DFT results

Q: What does finite-field PBEsol give for those unreacted O-H bonds that were held in place (2 per cell) around the step B-O-H* + HfCl4 → B-O-HfCl3* + HCl (earlier: BCl3 binds at O-H and loses Cl as HCl, then H2O replaces the grafted group's Cl with OH, releasing HCl (twice)) on SiO2(101) (α-cristobalite, 4.9 single silanols/nm²) (1.6 nm² cell) (remark: not checked against measurements; each bond is taken as a local mode)?
A: The summed infrared intensity of their stretches (before the step, field normal to the surface) is 28 km/mol.